Simulation summary

Task: estimate the anisotropic Eliashberg theory in r2SCAN result for ZrMoGeC in P-6m2.
Answer: anisotropic Eliashberg T_c (r2SCAN) 3.2 K